Calculated properties

Cu₂FeI₄ (copper iron iodide) in I4̄2m / r2SCAN+rVV10 / calculated band gap 0.67 eV
monoclinic Cu₂S₃Si / r2SCAN / energy of formation -0.56 eV/atom
RbVTcO₅ (rubidium vanadium technetium oxide) in C2/c / r2SCAN+U / net moment 0.00 μB/atom
Ca₂Cl₄FeTe in P3̄m1 / r2SCAN+U+rVV10 / density 3.05 g/cm³ / states at Fermi level 0.02 per eV per atom